{"compound": "amorphous SiO2 with 4.1 OH/nm²", "system": "reaction O-H* + Ru(tmm)(CO)3 → O-Ru(CO)3(tmm·H)* (Ru(tmm)(CO)3 = tricarbonyl(trimethylenemethane)ruthenium) at a full inhibitor layer of butanoic acid (bound by nPrCOOH + OH* → C4H7O2* + H2O; 3.4 per nm²), 1.45 nm² supercell, gas pressure 10 Pa", "method": "transition-state theory on r²SCAN+rVV10", "remark": "not checked against measurements; an unconfirmed saddle; one patch of a glass that a learned potential made; the product can fall back, so it assumes a further step that takes 1 s; the slab has a lower form; with estimated vibrations", "common logarithm of the net per-site reaction rate in s⁻¹ at 150 °C, competition from other reactions ignored": -24.8, "common logarithm of the net per-site reaction rate in s⁻¹ at 250 °C, competition from other reactions ignored": -22.8, "common logarithm of the net per-site reaction rate in s⁻¹ at 350 °C, competition from other reactions ignored": -21.4}
{"compound": "clean copper (111) surface", "system": "reaction SiH3(NiPr2) → C6H16NSi* + H* (by C-H scission; SiH3(NiPr2) = (diisopropylamino)silane) at a full inhibitor layer of aniline (bound by aniline → C6H6N* + ½ H2; 5.4 per nm²), less one molecule per cell,, 1.48 nm² supercell, gas pressure 10 Pa", "method": "transition-state theory on r²SCAN+rVV10", "remark": "not checked against measurements; assumes that the H is carried off; with estimated vibrations", "common logarithm of the net per-site reaction rate in s⁻¹ at 150 °C, competition from other reactions ignored": -26.1, "common logarithm of the net per-site reaction rate in s⁻¹ at 250 °C, competition from other reactions ignored": -21.3, "common logarithm of the net per-site reaction rate in s⁻¹ at 350 °C, competition from other reactions ignored": -18.1}
{"compound": "amorphous Al2O3 with 7.2 OH/nm²", "system": "reaction O-H* + HfCl4 → O-HfCl3* + HCl at a full inhibitor layer of aniline (bound by aniline + OH* → C6H6N* + H2O; 4.5 per nm²), 1.11 nm² supercell, gas pressure 10 Pa", "method": "transition-state theory on rev-vdW-DF2//r²SCAN+rVV10", "remark": "not checked against measurements; from a constrained structure, not a true saddle; one patch of a glass that a learned potential made; other bonds change too; the final products' energy is unknown; the slab has a lower form; with estimated vibrations", "common logarithm of the net per-site reaction rate in s⁻¹ at 150 °C, competition from other reactions ignored": -57.7, "common logarithm of the net per-site reaction rate in s⁻¹ at 250 °C, competition from other reactions ignored": -46.7, "common logarithm of the net per-site reaction rate in s⁻¹ at 350 °C, competition from other reactions ignored": -39.2}
{"compound": "bare Ru(0001)", "system": "reaction HfCl4 → HfCl3* + Cl* at a full inhibitor layer of benzenethiol (bound by PhSH → C6H5* + S* + ½ H2; 1.9 per nm²), less one molecule per cell,, 1.57 nm² cell, gas at 10 Pa", "method": "transition-state theory on rev-vdW-DF2//r²SCAN+rVV10", "remark": "not checked against measurements; the product can fall back, so it assumes a further step that takes 1 s; with estimated vibrations", "common logarithm of the net per-site reaction rate in s⁻¹ at 150 °C, competition from other reactions ignored": 1.8, "common logarithm of the net per-site reaction rate in s⁻¹ at 250 °C, competition from other reactions ignored": 1.6, "common logarithm of the net per-site reaction rate in s⁻¹ at 350 °C, competition from other reactions ignored": 1.4}
{"compound": "a-Si3N4 slab terminated by NH2 (4.3 nm⁻²) and NH (4.3 nm⁻²)", "system": "reaction N-H* + Ru(EtCp)(dmpd) → N-Ru(dmpd)* + EtCpH (Ru(EtCp)(dmpd) = (2,4-dimethylpentadienyl)(ethylcyclopentadienyl)ruthenium), 1.16 nm² supercell, gas pressure 10 Pa", "method": "transition-state theory on ωB97M-V//r²SCAN+rVV10", "remark": "r2SCAN+rVV10 missed its lab check on sticking probabilities; crowded by its periodic images; its edge-sharing tetrahedra may be unusually reactive; one patch of a glass that a learned potential made; the slab has a lower form; with estimated vibrations", "common logarithm of the net per-site reaction rate in s⁻¹ at 150 °C, competition from other reactions ignored": -19.7, "common logarithm of the net per-site reaction rate in s⁻¹ at 250 °C, competition from other reactions ignored": -16.3, "common logarithm of the net per-site reaction rate in s⁻¹ at 350 °C, competition from other reactions ignored": -14.0, "common logarithm of the net per-site reaction rate in s⁻¹ at 450 °C, competition from other reactions ignored": -12.4}
{"compound": "amorphous HfO2 with 6.7 OH/nm²", "system": "reaction Si(nBu)(OH)3 → C4H11O3Si* + H* (by O-H scission; Si(nBu)(OH)3 = butyltrihydroxysilane), 1.19 nm² supercell, gas pressure 10 Pa", "method": "transition-state theory on rev-vdW-DF2//r²SCAN+rVV10", "remark": "this method missed its lab check on sticking probabilities; one patch of a glass that a learned potential made; other bonds change too; the product can fall back, so it assumes a further step that takes 1 s; the product is barely a minimum", "common logarithm of the net per-site reaction rate in s⁻¹ at 150 °C, competition from other reactions ignored": -2.5, "common logarithm of the net per-site reaction rate in s⁻¹ at 250 °C, competition from other reactions ignored": -3.3, "common logarithm of the net per-site reaction rate in s⁻¹ at 350 °C, competition from other reactions ignored": -5.4, "common logarithm of the net per-site reaction rate in s⁻¹ at 450 °C, competition from other reactions ignored": -6.9}
{"compound": "clean tungsten (110) surface", "system": "reaction [C5H14NSi]* + Mo(NtBu)2(NMe2)2 → NMe2* + [C5H14NSi]Mo(NtBu)2(NMe2)* (Mo(NtBu)2(NMe2)2 = bis(tert-butylimido)bis(dimethylamido)molybdenum) at a full inhibitor layer of (dimethylamino)trimethylsilane (bound by SiMe3(NMe2) → SiC5H14N* + ½ H2; 2.0 per nm²), 1.48 nm² supercell, gas pressure 10 Pa", "method": "transition-state theory on rev-vdW-DF2//r²SCAN+rVV10", "remark": "not checked against measurements; its electronic state is in doubt; the product can fall back, so it assumes a further step that takes 1 s; with estimated vibrations", "common logarithm of the net per-site reaction rate in s⁻¹ at 150 °C, competition from other reactions ignored": -26.6, "common logarithm of the net per-site reaction rate in s⁻¹ at 250 °C, competition from other reactions ignored": -22.8, "common logarithm of the net per-site reaction rate in s⁻¹ at 350 °C, competition from other reactions ignored": -21.1}
{"compound": "TiN(100) (clean surface)", "system": "reaction RuCp2 → C10H9Ru* + H* (by C-H scission, with the H going to the surface's N; RuCp2 = bis(cyclopentadienyl)ruthenium) at a full inhibitor layer of bis(dimethylamino)dimethylsilane (bound by SiMe2(NMe2)2 → SiC4H12N* + C2H6N*; 1.1 per nm²), 1.78 nm² supercell, gas pressure 10 Pa", "method": "transition-state theory on r²SCAN+rVV10", "remark": "not checked against measurements; its electronic state is in doubt; the product can fall back, so it assumes a further step that takes 1 s; with estimated vibrations", "common logarithm of the net per-site reaction rate in s⁻¹ at 150 °C, competition from other reactions ignored": -18.1, "common logarithm of the net per-site reaction rate in s⁻¹ at 250 °C, competition from other reactions ignored": -17.0, "common logarithm of the net per-site reaction rate in s⁻¹ at 350 °C, competition from other reactions ignored": -16.2}